Calculations on a neutral interstitial hydrogen atom in WCr4 in I4/m, No. 87 (25-atom cell) with LDA yield a density of states within about 0.4 eV of the Fermi level of 0.841 states/eV per atom.
With HISS, we obtain for MnAg7AuCu2 in Cm a density of states within about 0.4 eV of the Fermi level of 0.224 states/eV per atom, a spin polarisation near the Fermi level of -5.48 % and a largest spin moment on one atom of 4.612 μB.
With r2SCAN+D3(BJ), we obtain for an arsenic-on-sulfur substitution (next to 1 Mo and 2 Nb) in Nb2MoVS8 in Pmm2, No. 25 (12.5% As) a density of states within about 0.4 eV of the Fermi level of 0.419 states/eV per atom, a spin polarisation near the Fermi level of -19.83 %, a net spin moment of the cell of 1.966 μB and a largest spin moment on one atom of 1.287 μB.
Calculations on ζ′-Au5Sn with WC yield a density of states within about 0.4 eV of the Fermi level of 0.285 states/eV per atom.